According to r²SCAN, a Ga atom (bonded to 4 O at 1.81 to 1.92 Å) in a-InGaZnO4 (low density, 4.75 g/cc) (defect-free, quenched sample 1) (remark: such values missed their lab check; a learned potential made the glass; the sign means little, as η is near 1) has a ⁷¹Ga quadrupole coupling constant (C_Q) of 17.4 MHz and a ηQ of 0.97.